C$_{6}$H$_{16}$N$_{2}$O$_{6}$ (P2$_{1}$) by r2SCAN+rVV10 shifted to the HSE06 gap => refractive index at 589 nm (along a) 1.53, refractive index at 589 nm (along b) 1.55, refractive index at 589 nm (perpendicular to the ab plane) 1.60
K$_{2}$NaCaCl$_{5}$ (Cmc2$_{1}$) by r2SCAN+rVV10 shifted to the HSE06 gap => refractive index at 589 nm (along a) 1.62, refractive index at 589 nm (along b) 1.63, refractive index at 589 nm (along c) 1.61
Cs2LuScS4 (P-3m1) by r2SCAN+rVV10 shifted to the HSE06 gap => refractive index at 589 nm (across c) 2.36, refractive index at 589 nm (along c) 2.28
Rb2LaBiTe4 (P2/m) by r2SCAN+rVV10 shifted to the HSE06 gap => refractive index at 589 nm (nearly perpendicular to the ab plane) 2.93, refractive index at 589 nm (at 5° from a) 3.40, refractive index at 589 nm (along b) 3.58